According to binary-encounter-Bethe (BEB) theory on G0W0 levels//ωB97X-D3(BJ), gaseous Zr(SiH3)Cl3 (name: trichloro(silyl)zirconium) (remark: not checked against measurements) has a total electron impact ionisation cross-section at 10 eV of 0.0527 Å², a total electron impact ionisation cross-section at 12 eV of 0.430 Å², a total electron impact ionisation cross-section at 15 eV of 3.09 Å², a total electron impact ionisation cross-section at 20 eV of 8.10 Å², a total electron impact ionisation cross-section at 30 eV of 14.3 Å² and a total electron impact ionisation cross-section at 50 eV of 18.6 Å².
At the DD-PBE0 on HSE06 geometries level, a V(Ga)-W(In) pair in monoclinic GaInO4Zn (P2/m) (Ga and Zn ordered in rows, charge -1, spin 1/2, on the In site with 6 O at a mean 2.19 Å, about C1 symmetry, nucleus: In with 6 O at 2.13 to 2.31 Å, 3.34 Å from the atom with the most spin) (remark: sensitive to the k-mesh; the isotropic part lacks core polarization) shows a Fermi contact hyperfine parameter a of ¹¹⁵In of 348 MHz and a b(¹¹⁵In) (A∥ = a + 2b) of 5.20 MHz.
According to hybrid DFT (HSE06), a S(Si)-Ga(Si) pair in diamond cubic Si (charge 0, spin 1/2, about C3v symmetry, nucleus: Si with 3 Si at 2.35 Å and 1 S at 2.39 Å, with the most spin, mean of 3 alike) (remark: probably depends on the cell's size; the isotropic part lacks core polarization) has a ²⁹Si principal hyperfine coupling constant (smallest in magnitude) of -20.7 MHz, a median-magnitude eigenvalue of A(²⁹Si) of -20.8 MHz and a ²⁹Si A-tensor eigenvalue of greatest magnitude of -53.9 MHz.
At the r²SCAN with a full core hole level, an O atom (neighbours Ga at 1.88 Å (which has 5 O), Ga at 2.01 Å (5 O), Ga at 2.03 Å (5 O), Zn at 2.18 Å (5 O)) in In-Ga-Zn oxide (amorphous, 1:3:2 metal atomic ratio) (defect-free quenched configuration #7, spectral broadening 1 eV, measured ZnO peak used as the energy calibration standard) (remark: such values missed their lab check; a learned potential made the glass) shows an E_onset (O K-edge, σ = 0.25 Mb) of 532.83 eV, an O K-edge absorption centroid position in the 528–548 eV window of 539.00 eV, a position of the 1st of 2 absorption peaks at the O K edge of 534.5 eV and an energy position of oxygen K-edge XANES peak 2 of 2 of 540.2 eV.
At the HSE06 on r²SCAN geometries level, an O atom (bonded to 3 Ga; 1.93 Å from the defect) at an O vacancy (charge +2; the missing O was bonded to 3 Ga; nearest metals Ga at 1.8 Å, Ga at 2.1 Å, Ga at 2.4 Å, Ga at 2.8 Å and Ga at 3.3 Å) in Ga2O3 in the amorphous state (remark: such values missed their lab check; a learned potential made the glass; the structure isn't a minimum in HSE06; includes a lasting rearrangement of the glass) shows a C_Q(¹⁷O) of 6.17 MHz.
At the PBE0-D4//rev-vdW-DF2 level, Fe(C6H4NS)(C5H5)(s) (molecular crystal, space group Pnma, Z = 4) (remark: the same calculation in rev-vdW-DF2 missed its lab check on differences between like compounds) shows a vibrationless sublimation energy Δ_subE at 0 K of 101.3 kJ mol⁻¹, a molar enthalpy of sublimation at T = 298 K of 95.8 kJ mol⁻¹ and a static sublimation energy (D4 dispersion term only) of 93.9 kJ mol⁻¹.
At the RPBE + harmonic transition-state theory on rescaled r²SCAN geometries and vibrations level, interstitial S diffusion in tetragonal NTi2 (P42/mnm) (S on the N site with that atom kicked out in the ground state, along the fastest diffusion direction, [001]) (remark: not checked against measurements; the lowest interstitial has a host atom off its site, which may take a high barrier to reach; in the undisturbed crystal it would dissolve less, bind to vacancies more strongly and perhaps move faster; one saddle of the network is mostly a move of host atoms, with an assumed prefactor; reaching this path from the most stable site may cost more) shows a base-10 logarithm of the diffusivity D (m²/s) at 100 °C of -15.9, a base-10 logarithm of the diffusivity D (m²/s) at 400 °C of -12.0, a base-10 logarithm of the diffusivity D (m²/s) at 800 °C of -10.2, an apparent activation energy of the diffusion coefficient at 400 °C of 0.65 eV and a common logarithm of the diffusion frequency factor D₀ in m²/s at 400 °C of -7.2.
At the RPBE-D3//r²SCAN+rVV10 level, BCl3 on clean 4H-SiC(11-20) (coverage 0.93 per nm², reacted: split into BCl2 (on C and Si) and Cl (on Si), 1 B-Cl bond opened) (remark: the same calculation in r2SCAN+rVV10 missed its lab check; other products may be lower) shows a reaction energy for chemisorption from the gas, with reaction at the surface (negative = exothermic) of -3.09 eV.
According to HSE06 ΔSCF on r²SCAN geometries, a H(i)-V(O) pair in cubic O3Sc2 (charge -1, atom: Sc with 1 H at 1.99 Å and 5 O at 2.08 to 2.26 Å, 2.0 Å from the defect) (remark: such values missed their lab check, which had only other elements) has a Sc 2p BE shift referenced to the same crystallographic site in the pristine host of -1.97 eV and a Sc 2p BE shift referenced to the mean over Sc sites in the pristine host of -2.00 eV.
According to PBE0-D3(BJ)//ωB97X-D3(BJ), the product complex of the gas-phase ligand exchange Sb(N(CH3)2)3 + AlCl3 → Sb(N(CH3)2)2Cl + Al(N(CH3)2)Cl2 (total electron spin 0) (remark: not checked against measurements) has an enthalpy relative to the separated reactants at 298 K of -205.4 kJ mol⁻¹.
At the DFT (r2SCAN) level, HfB2 (P6/mmm) (AlB2-type structure, in tension along [2-1-10], other stresses relaxed) (remark: past the first instability in r2SCAN) shows a ΔV/V0 at 27.5% tensile strain of 19.9 %, a ΔV/V0 at 30% tensile strain of 21.8 % and a ΔV/V0 at 32.5% tensile strain of 23.8 %.
At the r²SCAN ΔSCF on r²SCAN+rVV10 geometries level, a C atom (in C4H13N2O3Si; bonded to 2 H, N and O) of the adsorbed product of the step O-SiH(NMe2)2* + O3 → O-SiH(NMe2)(NMeCH2-OOOH)* (earlier: SiH(NMe2)3 binds at O-H and loses NMe2 as HNMe2) on (101) face of alpha-cristobalite SiO2 carrying 4.9 hydroxyls per square nanometre as single silanols (adsorbed at a surface density of 0.61 × 10¹⁴ per cm²) (remark: not checked against measurements; the product may have lower forms) shows a C 1s core-level shift relative to C bonded to 3 H and N in gas-phase SiH(NMe2)3 of 1.82 eV, an initial-state contribution to the C 1s core-level shift relative to C bonded to 3 H and N in gas-phase SiH(NMe2)3 of 2.52 eV and a final-state component of the C 1s XPS shift relative to C with 3 H and N neighbors in gaseous tris(dimethylamino)silane of -0.70 eV.
According to r²SCAN+rVV10, the band of the O-H stretch of hydrogen-bonded OH bonded to two Al (2 modes per cell) at the reacting site before the step O-H* + Ru(EtCp)2 → O-Ru(EtCp)* + EtCpH on hydroxylated α-Al2O3(0001), with 15.3 bridging OH per nm² (1.4 nm² cell) (remark: not checked against measurements) has an absolute IR intensity A per cell (E-field perpendicular to the surface) of 0.5 km/mol.
At the TASK level, carbon on the oxygen site with added hydrogen near the interface of a-HfO2 on a-InGa3Zn2O8 (1.9 Å into the a-InGa3Zn2O8 from interface 1) (remark: one site in one model; the glass itself may hold the carrier; the passivant doesn't stay bonded at the defect; includes a wider rearrangement of the stack; an unsure charge correction; its depth differs with its charge; the same calculation in HSE06 missed its lab check) shows a (+7/+5) charge transition level above the VBM of amorphous InGa3Zn2O8 of 2.46 eV.
At the rev-vdW-DF2 level, a bilayer of GaSe-type GaInSe2 (Se-Ga-In-Se from the bottom) on SnSe2 in AbC BaaB stacking (stacking listed bottom to top, anions in uppercase, layers strained to a common in-plane lattice constant) (remark: not checked against measurements; sensitive to the choice of valence shells) shows an energy relative to AbC AccA stacking of 4.14 meV per unit cell and a vdW gap d_vdW (atomic plane to atomic plane) of 3.066 Å.
According to LAK on r²SCAN geometries, an O atom (bonded to 3 In and 1 Ga; 3.83 Å from the defect) at an O vacancy with one H 2.9 Å away (charge -1; as H on metal; the missing O was bonded to 2 In, 1 Ga and 1 Zn; the metals nearest to the vacant site are Ga at 1.6 Å, In at 1.9 Å, Zn at 2.3 Å, In at 2.3 Å and Zn at 3.0 Å) in In-Ga-Zn oxide (amorphous, 2:1:1 metal atomic ratio) (remark: such values missed their lab check; a learned potential made the glass; it may ionize in a larger cell; metals trap two of the electrons, and in HSE06 such forms are almost never as stable as charge +1) has a C_Q(¹⁷O) of 2.73 MHz.
At the rev-vdW-DF2 level, RhH(CO)4* dissociation to RhH(CO)3* + CO* on CO-precovered Rh(111) (7.9 CO nm⁻²) (in-plane cell area 1.01 nm²) (remark: this method missed its lab check on clean surfaces' barriers; a bond is so stretched that an adsorbate may be little more than its pieces; a ligand is bound by another atom than usual; a pose with a barely broken bond is lower; an adsorbed state may be short-lived; the saddle has no imaginary mode on a rigid slab) shows an ETS − EIS, with the adsorbed reactant as initial state of 0.06 eV.
According to r²SCAN+rVV10, polar orthorhombic (Pca21) Hf0.5Zr0.5O2 with Sr on 6.25% of the cation sites and Nb on 12.5% of the cation sites (stress-free, one quasi-random Hf13Zr13Nb4Sr2O64 cell, uniform polarization reversal through the tetragonal structure) has a mean anion displacement relative to the cations of 0.546 Å and an effective charge per anion over the polarisation reversal path of -1.97 e.
According to HISS, Pd on Zr's site in monoclinic ZrO2 (P21/c) (net spin 1 μB at charge +1 and 0 μB at charge 0) (remark: the same atoms are lower as another defect; such values missed their lab check) has a PL FWHM (0 K, electron capture, initial charge +1) of 0.52 eV.
At the HSE06 on r²SCAN+rVV10 geometries level, layered perovskite Sr5Ti4O13 (Ruddlesden-Popper type) with Hf occupying 1 of the Ti sites in every 2 formula units (cell and ions fully relaxed at 0 GPa, C2) (remark: not checked against measurements) shows a calculated E_gap of 3.38 eV.
At the B3LYP-D4/C-PCM level, the third transition state in the aqueous cleavage of the Zr-O bond of Zr(OH)3-OZr(OH)3 (a cluster model of ZrO2) by H3PO4 (3 further explicit waters, etchant at 1 mol/L, a path on which the metal first binds the new group; at this point: Zr-O breaks) shows a Zr–O distance to the leaving group of 2.930 Å and an abs(ν_imag) of 96 cm^-1.
At the level of a mean-field microkinetic model on RPBE//rev-vdW-DF2 (worse than guessing on published processes), thermal ALD of Ru on Ru(10-11) from Ru(acac)3, then SiH4 (doses: 10 Pa for 2 s then 100 Pa for 10 s, with 5 s purges, acac: acetylacetonate) (remark: this model missed its lab check; the precursor already loosens a ligand as it lands; the model has no sink for the precursor's carbon, so any that stays limits growth; no growth of Ru, with solid Si favoured; that may be false, as this functional puts deposition too far uphill) shows a net areal density of Ru atoms added per cycle at 100 °C of 0.00 atoms/nm², a net areal density of Ru atoms added per cycle at 200 °C of 0.00 atoms/nm², a net areal density of Ru atoms added per cycle at 300 °C of 0.00 atoms/nm² and a net areal density of Ru atoms added per cycle at 400 °C of 0.00 atoms/nm².
According to hybrid DFT (HSE06), a •N≡Si2Ga dangling bond with an added F, near the interface of Si3N4 on polar-face GaN (depth 1.4 Å in a-Si3N4 from interface 1 with the Ga face (0001) of GaN) (remark: one site in one model; shallow levels aren't counted; a lower structure may be missing) has a stable charge state q for EF anywhere in the GaN band gap of 0.00 e.
At the LC-ωPBE-D3(BJ)/SMD//B3LYP-D4 level, the aqueous SiF3-OSiH3 + F⁻ reaction (Si–O cleavage, SiO2 cluster model) (with 6 extra explicit water molecules and 1 M etchant, via an associative route) (remark: this method missed its lab check) shows a Δ‡G at 25 °C (greatest increase from the reactants or any preceding local minimum) of 34.6 kJ mol⁻¹ and a log10 of the pseudo-first-order Eyring rate constant per bond in s⁻¹ at 25 °C and 1 mol/L etchant of 6.7.
At the PBE0-D3(BJ)//ωB97X-D3(BJ) level, the gas-phase ion-pair formation e⁻ + SbH2(OtBu) → SbH(OtBu)⁺ + H⁻ + e⁻ (remark: not checked against measurements) shows a thermochemical reaction threshold ΔE(0 K) of 9.45 eV.
According to r²SCAN on HSE06 geometries, a W(Hf)-Mg(Hf) pair in HfO4Zr (Pc) (polar orthorhombic phase, Hf and Zr in alternate (001) planes, charge -2, spin 1, about C1 symmetry, nucleus: O with 1 W at 2.02 Å and 2 Zr at 2.06 to 2.16 Å, 2.02 Å from the atom with the most spin) (remark: in a test radical the isotropic part was over 25% off the all-electron value) has a ¹⁷O hyperfine coupling (Axx + Ayy + Azz)/3 of -2.43 MHz and an axial component of the ¹⁷O hyperfine tensor, (A∥ − A_iso)/2 of 2.53 MHz.
At the one-shot HSE06 on r²SCAN+rVV10 orbitals and geometries level, an unsupported 6-cation-layer (100) slab cleaved from ferroelectric o-HfO2 (Pca21) (scandium substituted for hafnium in the outermost cation layer, 2 Sc and 1 oxygen vacancy per 51 Å² (1×2) cell, bare surfaces, polar axis along c) (remark: not checked against measurements) shows an E_sol, Sc from bixbyite Sc2O3, monoclinic HfO2 given off of 0.005 eV per Sc.
According to PBEsol on HSE06 geometries, a Si(Al)-Ca(Al) pair in wurtzite AlN (charge +1, spin 1/2, about C1 symmetry, nucleus: Al with 4 N at 1.86 to 1.90 Å, 1.9 Å from the atom with the most spin, the higher in isotropic coupling's size of 2 such) has a ²⁷Al nuclear quadrupole coupling constant (NQCC) of 4.82 MHz and a N↑ − N↓ in the atom's Voronoi cell of -0.002 electrons.
According to r²SCAN+rVV10, a polar tetragonal (P4mm) KNbO3(001) slab between the (001) faces of two short-circuited vanadium electrodes (16 cation planes thick, ending in NbO2 below and KO above, bcc V strained to fit the film, abrupt single-domain model, polarized away from the top interface, reached by spontaneous reversal from the opposite polarity, at the interface that the polarization points toward) (remark: not checked against measurements; the electrode is strained by up to 5.8%) has an area-normalised count of contacts from film oxygen to electrode vanadium of 12.7 per nm², a shortest O(film)–V(electrode) distance of 1.96 Å, an average O(film)–V(electrode) bond length of 1.96 Å, an area-normalised count of contacts from film niobium to electrode vanadium of 31.7 per nm², a shortest Nb(film)–V(electrode) distance of 2.76 Å and an average Nb(film)–V(electrode) bond length of 2.89 Å.
According to optB88-vdW//rev-vdW-DF2, the reaction 2 WOF4(g) + 3/2 SiH4(g) → W(s) + WO2F2(g) + 3/2 SiF4(g) + 3 H2(g) (remark: this method missed its lab check, putting depositions too far uphill) has a reaction energy without zero-point or thermal corrections of -4.17 eV, a ΔG_rxn (200 °C, each gas at 1 bar) of -5.21 eV, a ΔG_rxn (300 °C, each gas at 1 bar) of -5.41 eV and a ΔG_rxn (400 °C, each gas at 1 bar) of -5.62 eV.
At the r²SCAN+rVV10 level, the etch step (*Ge)GeF3 + H(g) → *Ge• + GeHF3(g) (H• breaking the last Ge-Ge back bond; once the site has reacted with 2 F2) on Ge(110):F with one F per top Ge (surface area of 1.36 nm² per cell) (remark: other bonds change too) shows a ZPE(separated products) − ZPE(separated reactants) of 0.18 eV.
At the r²SCAN-D4//ωB97X-D3(BJ) level, the gas-phase protolysis MoCp2Cl2 + N2H4 → Mo(NH2NH)CpCl2 + CpH (remark: the same calculation in ωB97M-V missed its lab check on activation energies; a far lower saddle may exist) shows a TS enthalpy at 298 K vs. separated reactants (triplet path, step 2 of 2) of 32.2 kJ mol⁻¹.